First-principles data

crystal & case & theory & remark & ⁷¹Ga quadrupole coupling constant (C_Q) [MHz] & EFG asymmetry parameter η \\
\hline
amorphous InGaZnO4 (cooled at 270 K/ps) & Ga atom (neighbours O at 1.83, 1.86 and 1.86 Å; H at 1.63 Å; nearest metal Zn at 2.90 Å; 1.63 Å from the defect) at an O vacancy holding one H (charge +1; as H on metal; the missing O was bonded to 2 In, 1 Ga and 1 Zn; nearest metals Ga at 1.8 Å, In at 2.2 Å, In at 2.3 Å, Zn at 2.4 Å and In at 3.6 Å) & r²SCAN & such values missed their lab check; a learned potential made the glass & 14.8 & 0.57 \\